Compound	Functional	Density of states within about 0.2 eV of the Fermi level [states/eV per atom]	Mean Fermi velocity [10⁵ m/s]
gold (Au)	WC	0.284	13.34